DFT results

Formula & Space group & System & Functional & Result \\
\hline
K2Pb2Ge2O7 & P-3 & - & r2SCAN+rVV10 & ρ 5.56 g cm⁻³; decomposition energy (negative if stable) -33 meV atom⁻¹; cohesion energy 4.58 eV/atom \\
tetragonal InY5Se4 & I4/m, #87 & - & r2SCAN+rVV10 & ωp,a 3.40 eV; plasma frequency ωp along b 3.40 eV; plasma energy along the c direction 4.05 eV; maximum plasma frequency over all directions 4.05 eV \\
tetragonal La2SrSe4 & I-42d, #122 & - & r2SCAN+rVV10 & Fröhlich coupling constant for electrons 1.51; large-polaron binding energy Ep (electrons) 37.7 meV; Fröhlich polaron mass for electrons 0.805 m₀; average LO phonon energy 25 meV; static dielectric constant used in the polaron calculation 18.7 \\
tetragonal Cu4YSi3 & P4/mmm, #123 & - & r²SCAN & mean atomic volume 14.9 Å³ per atom \\
cubic AlLiRb2F6 & Fm-3m, #225 & - & r²SCAN & ρ 4.02 g cm⁻³; decomposition energy (negative if stable) 20 meV atom⁻¹; cohesion energy 4.64 eV/atom \\
ThSbSe & P4/nmm & - & r2SCAN+rVV10 & ρ 8.98 g cm⁻³; cohesion energy 5.38 eV/atom; D(EF) 0.43 per eV per atom \\
tetragonal Zn2TeS & I-42d, #122 & temperature: 600, bands: hse06, carriers: holes, doping: 19 & AMSET without the carriers' screening of phonons (r2SCAN's bands fitted to HSE06's, with spin-orbit coupling) & AMSET-calculated hole mobility μh at 600 K 14 cm²/Vs; second-best-axis μp at 600 K computed with AMSET 12 cm²/Vs; ratio of POP to total scattering rate for holes in the pristine crystal at T = 600 K 95 %; polar optical phonon scattering rate of holes in the pure crystal at 600 K 142.1 per ps; hole drift mobility μ computed using AMSET at a carrier density of 10¹⁹ cm⁻³ and 600 K 12 cm²/Vs; p-type conductivity at p = 10¹⁹ cm⁻³ and 600 K (AMSET) 18 S/cm \\
Sc9Cd3O2 & P-3m1 & - & r²SCAN & shear modulus of elasticity 52 GPa; Young's modulus 129 GPa \\
tetragonal MnTa2B2 & P4/mbm, #127 & - & r2SCAN+rVV10 & enthalpy of formation -0.72 eV/atom \\
ZnCl2 & I-42d & (100) surface & r2SCAN+rVV10 & γ_surf 0.39 J/m^2 \\
trigonal InVNbC & P-3m1, #164 & - & GGA-PBEsol & ρ 7.86 g cm⁻³; decomposition energy (negative if stable) 21 meV atom⁻¹; D(EF) 0.70 per eV per atom \\
monoclinic Fe7Mn6 & C2/m, #12 & - & r²SCAN & compression modulus 105 GPa \\
orthorhombic Ni2Sr3O5 & Immm, #71 & - & r²SCAN & enthalpy of formation -2.24 eV/atom \\
tetragonal Co8Fe & I4/mmm, #139 & - & r²SCAN & largest local moment 2.94 μB; saturation magnetization 2.07 T; absolute value of the spin polarization at EF 59 %; ferromagnetic stabilization energy relative to the lowest competing magnetic order 175 meV per magnetic atom \\
monoclinic AgSbTe & C2/m, #12 & - & the Boltzmann equation for a metal (r2SCAN, scaled by Ziman's formula, with PBEsol's spin-orbit correction) & r2SCAN Ziman electron-phonon resistivity at 77 K, SOC-corrected where applicable 27.44 uOhm cm \\
monoclinic IrSr3O6 & P21/c, #14 & - & derived from displacements and Berry phases for the dielectric response (r2SCAN) & lowest polar transverse optical phonon frequency ωTO 87 cm-1 \\